Simulation summary

## beta-silicon nitride, As at the Si position, charge state -3, As relaxed off-center, resembling an interstitial–vacancy pair
DFT-r2SCAN results
distance from As to N (the nearest N among the neighbors of As and of its starting site): 1.94 Å
stretching force constant between As and N (the nearest N among the neighbors of As and of its starting site): 12.4 eV/Å²
distance from As to N (the 2nd nearest N among the neighbors of As and of its starting site): 1.96 Å
stretching force constant between As and N (the 2nd nearest N among the neighbors of As and of its starting site): 8.2 eV/Å²
distance from As to Si (the nearest Si among the neighbors of As and of its starting site): 2.39 Å
stretching force constant between As and Si (the nearest Si among the neighbors of As and of its starting site): 4.9 eV/Å²